RuGe4 [P3121] was studied in DFT (PBEsol), where its bulk modulus equals 113 GPa.